Calculated properties

## ThIrIn (space group P-62m)
MACE-MPA-0 (machine-learned potential) results
lowest optical phonon at the zone centre (negative if imaginary): 58.56 cm⁻¹

## ordered Ge0.125Si0.875 (space group #121)
PBE results
volume: 20.8 Å³ per atom